As2Te3 (201) (C2/m)/GaSb (110) (F-43m) stack; r2SCAN+rVV10 with HSE06 band edges; valence band offset ΔE_v (positive if lower in the substrate) -0.53 eV; conduction band offset ΔE_c (positive if lower in the substrate) -0.48 eV